First-principles data

compound & symmetry & system & functional & N(E) within ~0.4 eV of E$_F$ [states/eV per atom] \\
\hline
CuIn$_4$O$_7$ & C2/m & lattice parameters set to Y$_4$CuO$_7$ values & DFT (PBEsol) & 0.074 \\